{"compound": "CdAg6Al", "space_group": "P4/mmm", "method": "PET-MAD-S 1.6 (machine-learned potential)", "bulk modulus B [GPa]": 82}
{"compound": "PdPtIn2 intermetallic", "space_group": "Fm-3m, cubic", "method": "MACE-MPA-0 (machine-learned potential)", "bulk modulus B [GPa]": 120}
{"compound": "MoSiB4", "space_group": "P6/mmm, hexagonal", "method": "DFT (PBEsol)", "bulk modulus B [GPa]": 200}
{"compound": "NbCo5 intermetallic", "space_group": "P-62m, hexagonal", "method": "r2SCAN meta-GGA", "remark": "doubtful", "bulk modulus B [GPa]": 203}
{"compound": "Sr2Mg2CdAgSn4", "space_group": "C222, orthorhombic", "method": "r2SCAN meta-GGA", "bulk modulus B [GPa]": 47}
{"compound": "SnPAsO6", "space_group": "P312, trigonal", "method": "HISS", "bulk modulus B [GPa]": 156}
{"compound": "sodium lanthanum cesium telluride (NaLa2CsTe4)", "space_group": "P2/m, monoclinic", "method": "B3LYP", "bulk modulus B [GPa]": 23}
{"compound": "titanium gold indium nitride (Ti4AuInN2)", "space_group": "P-6m2, hexagonal", "method": "PET-OMat-S (machine-learned potential)", "bulk modulus B [GPa]": 146}
{"compound": "Si5CGe4", "space_group": "I-4m2, tetragonal", "method": "DFT (PBEsol)", "bulk modulus B [GPa]": 94}
{"compound": "indium gallium antimonide (InGa3Sb4)", "space_group": "P3m1, trigonal", "method": "PET-MAD-S 1.6 (machine-learned potential)", "bulk modulus B [GPa]": 46}
{"compound": "MoNi6In", "space_group": "P4/mmm", "method": "DFT (PBEsol)", "bulk modulus B [GPa]": 210}
{"compound": "Bi4SOSe2Cl4", "space_group": "Cm", "method": "MACE-MPA-0+D3(BJ) (machine-learned potential)", "remark": "doubtful: it relaxed to a cell whose proportions differ from the given one's by over 8%", "bulk modulus B [GPa]": 26}
{"compound": "strontium cadmium oxide (Sr2CdO3)", "space_group": "I4/mmm, tetragonal", "method": "DFT (PBEsol)", "bulk modulus B [GPa]": 100}
{"compound": "Be4Te3O", "space_group": "P-43m", "method": "DFT-LDA", "bulk modulus B [GPa]": 82}
{"compound": "barium scandium tantalum oxide (Ba2ScTaO6)", "space_group": "P4/mmm, tetragonal", "method": "DFT (PBEsol)", "bulk modulus B [GPa]": 160}
{"compound": "YNiCuZn intermetallic", "space_group": "R3m, rhombohedral", "method": "DFT (PBEsol)", "bulk modulus B [GPa]": 94}
{"compound": "FrRbKH3", "space_group": "C2/m", "method": "DFT (PBEsol)", "bulk modulus B [GPa]": 12}
{"compound": "SrCa3Ni4C4", "space_group": "I-42m", "method": "PET-OMat-S (machine-learned potential)", "bulk modulus B [GPa]": 92}
{"compound": "rubidium potassium calcium phosphide (RbKCa2P2)", "space_group": "P4mm, tetragonal", "method": "DFT (PBEsol)", "bulk modulus B [GPa]": 26}
{"compound": "Hf2InN", "space_group": "R3m", "method": "PET-OMat-S (machine-learned potential)", "bulk modulus B [GPa]": 140}
{"compound": "Ba2Pt3 intermetallic", "space_group": "P-3m1, trigonal", "method": "HSE06 hybrid DFT", "bulk modulus B [GPa]": 33}
{"compound": "BeCuAgGeTe4", "space_group": "I-4, tetragonal", "method": "MACE-MPA-0 (machine-learned potential)", "bulk modulus B [GPa]": 44}
{"compound": "WCuAl intermetallic", "space_group": "Imma, orthorhombic", "method": "DFT (PBEsol)", "bulk modulus B [GPa]": 218}
{"compound": "copper niobium oxide (CuNb3O8)", "space_group": "C2/c, monoclinic", "method": "DFT (PBEsol)", "bulk modulus B [GPa]": 143}
{"compound": "ZrNbBi", "space_group": "I4/mmm", "method": "HSE06 hybrid DFT", "bulk modulus B [GPa]": 121}
{"compound": "rubidium cesium sulfide (RbCsS)", "space_group": "F-43m, cubic", "method": "DFT (PBEsol)", "bulk modulus B [GPa]": 16}
{"compound": "Ba2GeI6", "space_group": "R-3m, rhombohedral", "method": "HSE06+D3(BJ)", "bulk modulus B [GPa]": 14}
{"compound": "cesium strontium magnesium bromide (Cs2SrMgBr6)", "space_group": "Fm-3m, cubic", "method": "DFT (PBEsol)", "bulk modulus B [GPa]": 23}
{"compound": "TiMo2Al intermetallic", "space_group": "F-43m, cubic", "method": "DFT (PBEsol)", "bulk modulus B [GPa]": 196}
{"compound": "Cu3RhAl4 intermetallic", "space_group": "Im-3m, cubic", "method": "HSE06 hybrid DFT", "bulk modulus B [GPa]": 146}
{"compound": "InAl4P4Sb", "space_group": "R3m, rhombohedral", "method": "DFT (PBEsol)", "bulk modulus B [GPa]": 74}
{"compound": "Zn5S4Te", "space_group": "I-4, tetragonal", "method": "Stillinger-Weber (force field)", "bulk modulus B [GPa]": 78}